DFT results

[r²SCAN+rVV10] β-sodium azide, ε_biax = -1.6% in the (0001) plane: strain energy = 1.258 meV atom⁻¹, average of the two in-plane principal stresses (tension taken as positive) = -0.849 GPa